DFT results

Compound & Symmetry & Method & Remark & In$_2$GaBSb$_4$–In$_2$GaBP$_4$ mixing energy (Pmm2 endmembers as reference) [meV/atom] \\
\hline
orthorhombic BGaIn$_2$P$_2$Sb$_2$ & Pmm2 & optB88-vdW & doubtful: it includes the strain energy of another functional's geometry & 79.22 \\